Compound  Symmetry  Method  Volume [Å³/atom]
HfSe2  Pca21  TPSS  22.8
RbNa2Bi  Fm-3m  MACE-MPA-0 (machine-learned potential)  33.3